DFT results

| crystal | system | method | remark | harmonic normal-mode frequency [cm-1] |
|---|---|---|---|---|
| hydroxylated α-cristobalite SiO2(101) (single silanols, 4.9 OH/nm²) | band of the O-H stretch of OH bonded to Hf (the lower in wavenumber of 2 such; one mode per cell) at the reacting site after the step O-HfCl2(OH)* + H2O → O-HfCl(OH)2* + HCl (earlier: HfCl4 binds at O-H and loses Cl as HCl, then H2O replaces the grafted group's Cl with OH, releasing HCl), in-plane cell area of 1.6 nm² | GGA-PBEsol | such values missed their lab check in r2SCAN+rVV10; the product may have lower forms | 3711 |